{"formula": "triclinic C6H10Ag2I2N2S2", "sg": "#2", "xc": "r2SCAN+rVV10 shifted to the HSE06 gap", "refractive index at 589 nm (at 39° from c)": 2.00, "refractive index at 589 nm (at 20° from a)": 2.19, "refractive index at 589 nm (at 53° from c)": 2.55}
{"formula": "InV(BF4)F2", "sg": "P1", "xc": "r2SCAN+U+rVV10 shifted to the HSE06 gap", "refractive index at 589 nm (at 21° from c)": 1.59, "refractive index at 589 nm (at 48° from b)": 1.61, "refractive index at 589 nm (at 20° from a)": 1.62}
{"formula": "Pr2CoTiO6", "sg": "P21/c", "xc": "r2SCAN+U shifted to the HSE06 gap", "refractive index at 589 nm (nearly perpendicular to the ab plane)": 2.23, "refractive index at 589 nm (at 8° from a)": 2.26, "refractive index at 589 nm (along b)": 2.27}
{"formula": "triclinic C7H8N2O4S", "sg": "#2", "xc": "r2SCAN+rVV10 shifted to the HSE06 gap", "refractive index at 589 nm (at 30° from a)": 1.55, "refractive index at 589 nm (at 55° from b)": 1.98, "refractive index at 589 nm (at 38° from b)": 2.03}
{"formula": "rhombohedral PtBi6PbI12", "sg": "#148", "xc": "r2SCAN shifted to the HSE06 gap + SOC", "refractive index at 589 nm (across c)": 3.36, "refractive index at 589 nm (along c)": 3.94}
{"formula": "NaTlSn2F6", "sg": "R3", "xc": "r2SCAN+rVV10 shifted to the HSE06 gap", "refractive index at 589 nm (across c)": 1.79, "refractive index at 589 nm (along c)": 1.80}
{"formula": "FrCrF6", "sg": "C2/m", "xc": "r2SCAN+U shifted to the HSE06 gap", "refractive index at 589 nm (along b)": 1.67, "refractive index at 589 nm (at 6° from c)": 1.68, "refractive index at 589 nm (nearly perpendicular to the bc plane)": 1.71}
{"formula": "monoclinic C8H7N3O", "sg": "#14", "xc": "r2SCAN+rVV10 shifted to the HSE06 gap", "refractive index at 589 nm (along b)": 1.59, "refractive index at 589 nm (at 5° from a)": 1.87, "refractive index at 589 nm (nearly perpendicular to the ab plane)": 2.12}
{"formula": "monoclinic Os2Sr3O10", "sg": "#12", "xc": "r2SCAN shifted to the HSE06 gap", "refractive index at 589 nm (at 28° from a)": 2.78, "refractive index at 589 nm (along b)": 2.93, "refractive index at 589 nm (at 53° from c)": 5.97}
{"formula": "YNbO4", "sg": "I41/amd", "xc": "r2SCAN shifted to the HSE06 gap", "refractive index at 589 nm (across c)": 1.93, "refractive index at 589 nm (along c)": 2.08}
{"formula": "Tl2TbTmS4", "sg": "P2/m", "xc": "r2SCAN+rVV10 shifted to the HSE06 gap", "refractive index at 589 nm (along b)": 2.72, "refractive index at 589 nm (along a)": 2.73, "refractive index at 589 nm (perpendicular to the ab plane)": 2.83}
{"formula": "tetragonal NpBa4N5", "sg": "#79", "xc": "r2SCAN shifted to the HSE06 gap", "refractive index at 589 nm (across c)": 2.91, "refractive index at 589 nm (along c)": 2.64}
{"formula": "triclinic (C6H12N10)Cl2", "sg": "#2", "xc": "r2SCAN+rVV10 shifted to the HSE06 gap", "refractive index at 589 nm (at 37° from b)": 1.57, "refractive index at 589 nm (at 9° from c)": 1.82, "refractive index at 589 nm (at 29° from a)": 2.28}
{"formula": "tetragonal ZnPbRb2O4", "sg": "#82", "xc": "r2SCAN shifted to the HSE06 gap", "refractive index at 589 nm (across c)": 2.12, "refractive index at 589 nm (along c)": 2.17}
{"formula": "orthorhombic Zn2MgO3", "sg": "#71", "xc": "r2SCAN shifted to the HSE06 gap", "refractive index at 589 nm (along a)": 1.95, "refractive index at 589 nm (along b)": 1.97, "refractive index at 589 nm (along c)": 1.95}
{"formula": "orthorhombic PdMnAgO4", "sg": "#74", "xc": "r2SCAN+U shifted to the HSE06 gap", "refractive index at 589 nm (along a)": 3.73, "refractive index at 589 nm (along b)": 3.63, "refractive index at 589 nm (along c)": 3.37}
{"formula": "monoclinic AcCeN2I", "sg": "#11", "xc": "r2SCAN+rVV10 shifted to the HSE06 gap", "refractive index at 589 nm (nearly perpendicular to the bc plane)": 2.38, "refractive index at 589 nm (along b)": 2.60, "refractive index at 589 nm (at 6° from c)": 2.63}
{"formula": "triclinic GaPTeSe3", "sg": "#1", "xc": "r2SCAN+rVV10 shifted to the HSE06 gap", "refractive index at 589 nm (at 45° from c)": 3.02, "refractive index at 589 nm (at 27° from b)": 3.12, "refractive index at 589 nm (at 46° from a)": 3.21}
{"formula": "CsNa2TcO4", "sg": "I-42m", "xc": "r2SCAN shifted to the HSE06 gap", "refractive index at 589 nm (across c)": 1.85, "refractive index at 589 nm (along c)": 1.87}
{"formula": "monoclinic Sr2MnCO3F5", "sg": "#14", "xc": "r2SCAN+U shifted to the HSE06 gap", "refractive index at 589 nm (along b)": 1.51, "refractive index at 589 nm (at 32° from c)": 1.58, "refractive index at 589 nm (at 49° from a)": 1.70}
{"formula": "trigonal K2NpP2O8", "sg": "#147", "xc": "r2SCAN shifted to the HSE06 gap", "refractive index at 589 nm (across c)": 1.60, "refractive index at 589 nm (along c)": 1.61}
{"formula": "Ca3InN3", "sg": "P63/m", "xc": "r2SCAN shifted to the HSE06 gap", "refractive index at 589 nm (across c)": 3.15, "refractive index at 589 nm (along c)": 2.56}
{"formula": "NiTi2(PO4)3", "sg": "R-3c", "xc": "r2SCAN+U shifted to the HSE06 gap", "refractive index at 589 nm (across c)": 1.88, "refractive index at 589 nm (along c)": 1.54}
{"formula": "rhombohedral SnSc2NiO6", "sg": "#146", "xc": "r2SCAN+U shifted to the HSE06 gap", "refractive index at 589 nm (across c)": 2.07, "refractive index at 589 nm (along c)": 2.02}
{"formula": "monoclinic Cm4Po3S4", "sg": "#12", "xc": "r2SCAN+rVV10 shifted to the HSE06 gap", "refractive index at 589 nm (at 39° from a)": 3.82, "refractive index at 589 nm (along b)": 3.21, "refractive index at 589 nm (at 51° from c)": 3.36}
{"formula": "rhombohedral BiGdSe3", "sg": "#160", "xc": "r2SCAN+rVV10 shifted to the HSE06 gap", "refractive index at 589 nm (across c)": 4.15, "refractive index at 589 nm (along c)": 3.59}
{"formula": "triclinic C19H20INO3", "sg": "#1", "xc": "r2SCAN+rVV10 shifted to the HSE06 gap", "refractive index at 589 nm (at 45° from a)": 2.01, "refractive index at 589 nm (at 3° from c)": 2.00, "refractive index at 589 nm (at 46° from a)": 3.88}
{"formula": "Tl2PbCl2F2", "sg": "I4/mmm", "xc": "r2SCAN+rVV10 shifted to the HSE06 gap", "refractive index at 589 nm (across c)": 2.04, "refractive index at 589 nm (along c)": 2.22}
{"formula": "Y2OSeF2", "sg": "P63/m", "xc": "r2SCAN shifted to the HSE06 gap", "refractive index at 589 nm (across c)": 2.14, "refractive index at 589 nm (along c)": 2.26}
{"formula": "rhombohedral AcIn2CsBr6", "sg": "#146", "xc": "r2SCAN+rVV10 shifted to the HSE06 gap", "refractive index at 589 nm (across c)": 2.04, "refractive index at 589 nm (along c)": 2.02}
{"formula": "monoclinic PuUBa2S6", "sg": "#14", "xc": "r2SCAN+rVV10 shifted to the HSE06 gap", "refractive index at 589 nm (nearly perpendicular to the bc plane)": 2.80, "refractive index at 589 nm (along b)": 2.86, "refractive index at 589 nm (at 5° from c)": 3.08}
{"formula": "triclinic Ti6Cr2O15", "sg": "#2", "xc": "r2SCAN+U shifted to the HSE06 gap", "refractive index at 589 nm (at 21° from b)": 2.41, "refractive index at 589 nm (at 52° from c)": 2.47, "refractive index at 589 nm (at 39° from c)": 2.57}